We ran DFT-PBEsol on RaSnCl$_{3}$F$_{3}$ (#1) and found that its average volume per atom is 24 Å3/atom.
When WRuNi2 (I4/mmm) is calculated with DFT (LDA), the average volume per atom is 12 Å3/atom.
When Ag$_{2}$Cu (#194) is calculated with PET-OMAD-S (machine-learned potential), the average volume per atom is 15 Å3/atom.
We ran DFT-r2SCAN on Sr$_{2}$Lu$_{2}$Cu$_{2}$Se$_{3}$S$_{3}$ (#8) (uniaxial strain ε = -1.5% along [010]) and found that its average volume per atom is 22 Å3/atom.